Computed values

## TaNb2N3 in R32, No. 155
PBEsol results
volume per atom: 11 Å³ per atom

## InGa5Bi6 in P3m1, No. 156
r²SCAN results
volume per atom: 33 Å³ per atom